Computed values

With ωB97X-D3(BJ), we obtain for gaseous Y(OH)(OEt)2⁺ (doublet, cation of: diethoxo(hydroxo)yttrium) a lowest Hirshfeld spin population on one ethoxo ligand of 0.01 and a highest Hirshfeld spin population on one ethoxo ligand of 0.97.